First-principles data

- Np2Ni2In (space group No. 127), (100) facet, 3.5 Å film: vdW-DF2 (remark: not the ground state) net magnetization 1.66 μ_B/atom
- K4OBr2 (space group I4/mmm), (100) surface, 10.2 Å film: vdW-DF2 (remark: doubtful: it includes the strain energy of another functional's geometry) surface energy γ 0.24 J/m^2
- ScNi2Zn10 (space group No. 2), neutral V_Zn center (site 5 of 6), 26-atom cell, from the pure elements: PBEsol E_form 1.26 eV
- cubic barium tin oxide, Lu_Ba center, 1 in 8: WC calculated largest gap near EF 0.708 eV, calculated HOMO-LUMO gap 0.000 eV; vs experimental value: undoped BaSnO3 (perovskite, Pm-3m): band gap 3.1 eV